Formula & Symmetry & Method & ρ$_{calc}$ [g/cc] & Average nearest-neighbor distance ⟨d$_{NN}$⟩ [Å] & Unit-cell parameter a [Å] & Lattice parameter c [Å] & Average of the 14 shortest interatomic distances from the Co site [Å] \\
\hline
NbIrCoAl & P4$_2$/mmc, no. 131 & DFT-r2SCAN & 10.69 & 2.655 & 4.324 & 6.167 & 2.832 \\